reduced-density amorphous InGaZnO4 (ρ = 5.53 g cm⁻³), Ga atom (bonded to 4 O at 1.81 to 1.88 Å), pristine, quenched model 6 by r2SCAN with semicore states (remark: such values missed their lab check; a learned potential made the glass; the sign means little, as η is near 1) => C_Q(⁷¹Ga) -8.3 MHz